Computed values

We ran r2SCAN on the (101) surface of UNi2Ge2 (I4/mmm) (ending in half a plane of U over Ni) and found that its vertical relaxation of surface uranium (negative towards the centre of the slab) is -0.32 Å.
We ran r²SCAN+U on a neutral O vacancy in Ba3NiRu2O9 (P63/mmc) (site 6h at 0.52 0.03 0.25, O-rich) and found that its net moment change is 0.0 Bohr magnetons.
We ran DD-RSH-CAM on Cd on the S site in tetragonal ordered Mg0.8Cd0.2S (I-4m2, no. 119) (4f site at (0, 0.5, 0.05)) and found that its trap level Et − Ev (+4/+3) is 0.62 eV, its trap depth Ec − Et (+4/+3) is 4.10 eV, its trap level Et − Ev (+3/+2) is 0.96 eV, its trap depth Ec − Et (+3/+2) is 3.77 eV, its trap level Et − Ev (+2/+1) is 2.93 eV and its trap depth Ec − Et (+2/+1) is 1.80 eV.
When a Si-for-Ga substitution next to a C-for-O substitution in β-Ga2O3 (C2/m, no. 12) is calculated with r2SCAN, the metastable trap level Et − Ev (+4/+3) is 0.96 eV, the metastable trap level Et − Ev (+3/+2) is 1.28 eV and the metastable trap level Et − Ev (+2/+1) is 0.69 eV.
We ran r2SCAN on a (0001)-oriented surface of rhombohedral Ca2MnIr3 intermetallic (R-3m, no. 166) (Ca-terminated, with 3 Ir beneath) and found that its WF is 1.85 eV.
We ran r2SCAN on a (01-1)-oriented surface of triclinic BaSi7P10 (P1, no. 1) (P-terminated, with Si and P beneath, from the bulk band edges) and found that its E_vac − E_VBM is 4.89 eV.
We ran r2SCAN on a (101)-oriented surface of tetragonal SrMnAsF (P4/nmm, no. 129) (Sr-terminated, with MnF beneath, from the bulk band edges) and found that its conduction band minimum below the vacuum level is 1.41 eV.
When a Be-for-Ga substitution in wurtzite GaN (P63mc, no. 186) is calculated with HSE06, the trap level Et − Ev (0/-1) is 0.41 eV and the trap depth Ec − Et (0/-1) is 2.79 eV. Experiment gives GaN (P63mc) a defect level above the valence band of 150 meV (for Be, acceptor activation energy) and a defect level above the valence band of 127 meV, or 0.127 eV (for Be, acceptor, Be-implanted and annealed, variable temperature Hall).
When a K-for-Ba substitution in tetragonal barium calcium tungsten oxide (Ba2CaWO6) (I4/m, no. 87) is calculated with r²SCAN with HSE06 band edges, the photoluminescence linewidth at room temperature for recombination of a conduction-band electron with the defect in charge state 0 is 0.74 eV.
When an interstitial Na atom next to a substitutional Ge impurity in diamond cubic Si (Fd-3m, no. 227) is calculated with r2SCAN, the association energy (Ge(Si)⁰ + Na(i)⁺¹ → (Ge(Si)–Na(i))⁺¹, positive means attraction) is 0.06 eV.
When interstitial H in InAlP2 (I-42d) (in the growth that favours it most) is calculated with r²SCAN with HSE06 band edges, the defect formation energy of the +1 charge state for EF at the valence band edge is 0.70 eV and the defect formation energy of the -1 charge state for EF at the valence band edge is 3.51 eV.
We ran HSE06 on the (001) surface of Ca2VN3 (C2/c) (ending in N over Ca, from the bulk band edges) and found that its E_vac − E_VBM is 5.10 eV.
We ran r²SCAN+rVV10 on a self-trapped electron in rhombohedral SbI3 (R-3) and found that its E_trap is 0.41 eV, its trap level below the conduction band edge is 1.09 eV, its energy cost of the lattice distortion is 0.68 eV and its migration barrier is 0.07 eV.
When a Be-for-B substitution in stillwellite-type LaSiBO5 (P31, no. 144) is calculated with r²SCAN with HSE06 band edges, the photoluminescence linewidth at room temperature for recombination of a conduction-band electron with the defect in charge state 0 is 0.90 eV.
When Cu vacancy in CaCu2S2 (P-3m1) is calculated with r²SCAN with HSE06 band edges, the trap level Et − Ev (0/-1) is 0.07 eV and the trap depth Ec − Et (0/-1) is 2.35 eV.
We ran r²SCAN with HSE06 band edges on an interstitial Mo atom in diamond-cubic Ge and found that its photoluminescence linewidth at room temperature for recombination of a conduction-band electron with the defect in charge state +1 is 0.16 eV.
We ran HSE06 on a (100)-oriented surface of half-Heusler ZrPtSn (ZrSn-terminated, with Pt beneath, from the bulk band edges) and found that its conduction band minimum below the vacuum level is 3.25 eV.
We ran r²SCAN+U on a (101)-oriented surface of tetragonal lithium calcium uranium fluoride (LiCaUF8) (I-4, no. 82) (Li-terminated, with F beneath, from the bulk band edges) and found that its E_vac − E_VBM is 6.27 eV.
We ran r2SCAN on a (20-1)-oriented surface of monoclinic Mg(NO3)3 (Cc, no. 9) (O-terminated, with O and N beneath and, on the other side, O-terminated, with Mg, O and N beneath) and found that its averaged surface energy E_surf is 0.079 J/m^2 and its mean tensile surface stress averaged over in-plane directions is -0.1 N/m.
We ran HSE06 on a missing N atom in orthorhombic La2NBr2F (Ibam, no. 72) (remark: further charges may be stable) and found that its trap level Et − Ev (+3/+2) is 1.47 eV, its trap depth Ec − Et (+3/+2) is 2.29 eV, its trap level Et − Ev (+2/+1) is 2.45 eV and its trap depth Ec − Et (+2/+1) is 1.31 eV.
When a (010)-oriented surface of X1-Y2SiO5 (O-terminated, with Y2O2 beneath, from the bulk band edges) is calculated with HSE06, the E_vac − E_VBM is 7.60 eV.
When a S-for-O substitution in monoclinic CaP2O6 (Cc, no. 9) (4a site (0.32, 0.4, 0.37), most favorable growth conditions for the defect) is calculated with r²SCAN with HSE06 band edges (remark: further charges may be stable), the defect formation energy of the +2 charge state for EF at the valence band edge is -1.66 eV, the defect formation energy of the +1 charge state for EF at the valence band edge is -0.39 eV and the defect formation energy of the 0 charge state for EF at the valence band edge is 1.10 eV.
We ran r²SCAN+rVV10 on monoclinic calcium cadmium bromide (Ca2CdBr6) (C2/m, no. 12) and found that its ΔEf is -1.87 eV atom⁻¹.
When La on Zr's site in La2Zr2O7 (C2/m) is calculated with HSE06, the trap level Et − Ev (+2/+1) is 0.81 eV, the trap depth Ec − Et (+2/+1) is 4.83 eV, the trap level Et − Ev (+1/-1) is 1.20 eV and the trap depth Ec − Et (+1/-1) is 4.44 eV.
We ran r2SCAN on a chemically disordered alloy of Hf0.75Zr0.25B2 (P6/mmm, no. 191) and found that its ΔEf is -1.07 eV atom⁻¹.
When a (001)-oriented surface of monoclinic manganese gallium germanide (Mn2Ga2Ge) (C2/m, no. 12) (Ga-terminated, with Mn beneath) is calculated with r2SCAN, the tensile surface stress τ averaged over in-plane directions is 0.9 N/m.
We ran r2SCAN on a neutral O vacancy in perovskite CuSeO3 (Pnma) (site 8d at 0.21 0.07 0.58, O-rich) and found that its ΔEf is 2.05 eV.
When N on S's site next to Re on Mo's site in 2H-MoS2 (P63/mmc) is calculated with r2SCAN, the lowest total energy found for defects 3.98 Å apart minus that of the nearest pair in the 0 charge state is 0.10 eV, the lowest total energy found for defects 4.61 Å apart minus that of the nearest pair in the 0 charge state is 0.33 eV and the lowest total energy found for defects 5.08 Å apart minus that of the nearest pair in the 0 charge state is 0.10 eV.
We ran r²SCAN+rVV10 with HSE06 band edges on a Li-for-Cd substitution in tetragonal cadmium beryllium selenide (Cd4BeSe5) (I-4, no. 82) and found that its trap level Et − Ev (0/-1) is 0.09 eV and its trap depth Ec − Et (0/-1) is 1.88 eV.
When La on the Zn site in monoclinic lanthanum zinc palladium oxide (La2ZnPdO6) (P21/c, no. 14) (chemical potentials set by the host's decomposition products) is calculated with r²SCAN with HSE06 band edges (remark: further charges may be stable), the defect formation energy of the +1 charge state for EF at the valence band edge is 0.56 eV.
We ran HSE06 on a Ti-for-Al substitution next to a C-for-N substitution in wurtzite AlN (remark: C_N–Ti_Al(+4) may not be converged; shallow levels aren't counted) and found that its highest stable q is 4 e.
We ran r²SCAN with HSE06 band edges on a F-for-O substitution in hexagonal BaHfSi3O9 (P-6c2, no. 188) (Wyckoff position 12l (0.09, 0.41, 0.12), growth limit with the lowest defect formation energy) and found that its defect formation energy of the +1 charge state for EF at the valence band edge is -3.05 eV and its defect formation energy of the -1 charge state for EF at the valence band edge is 7.32 eV.